niobium-doped WSe2 with a dopant concentration of 10^19.83 cm⁻³, annealed at 425 °C after growth at 900 °C, an anion share of 0.3 and a hydrogen partial pressure of 10^−3.5 bar
functional: our DFT code (r2SCAN)
log10 of the holes per cm³: 19.83
supersaturation: -0.596 eV

ZnSe, doped with 10^17.7 cm⁻³ Li, grown at 850 °C with anion share 1
functional: our DFT code (r2SCAN)
log10 of the holes per cm³: 17.75
log10 of the compensating charge per cm³: 14.38
supersaturation: -0.973 eV

Na-doped CuI (10^18.5 cm⁻³) grown at 200 °C with an anion share of 1
functional: VASP (PBEsol with hybrid band edges)
log10 of the holes per cm³: 19.03
acceptor level: 0.150 eV
log10 of the solubility per cm³: 15.68
supersaturation: 0.264 eV

As-doped (10^17 cm⁻³) ZnTe alloyed with 45% CdTe and grown at 900 °C with an anion share of 0
functional: our DFT code (r2SCAN)
log10 of the holes per cm³: 17.40
log10 of the solubility per cm³: 20.05
supersaturation: -1.30 eV

4H polytype of SiC containing 10^18.3 Al dopant atoms/cm³ after growth at 1800 °C with anion share 1
functional: VASP (PBEsol with hybrid band edges)
log10 of the holes per cm³: 16.09
acceptor level: 0.354 eV
log10 of the compensating charge per cm³: 13.97
supersaturation: -1.10 eV

Na-doped SnS (10^20.4 cm⁻³) grown at 700 °C with an anion share of 1
functional: VASP (PBEsol with hybrid band edges)
log10 of the holes per cm³: 20.40
log10 of the compensating charge per cm³: 16.71
log10 of the solubility per cm³: 20.55
supersaturation: -0.0846 eV

CuBr with 35% CuI, doped with 10^17.5 cm⁻³ Li, grown at 250 °C with anion share 1
functional: VASP (PBEsol with hybrid band edges)
log10 of the holes per cm³: 17.88
acceptor level: 0.207 eV
log10 of the compensating charge per cm³: 18.27
supersaturation: -0.441 eV

Zn-doped (10^19.3 cm⁻³) InAs alloyed with 47% GaAs and grown at 500 °C with an anion share of 0.55
functional: our DFT code (r2SCAN)
log10 of the holes per cm³: 19.30
supersaturation: -0.270 eV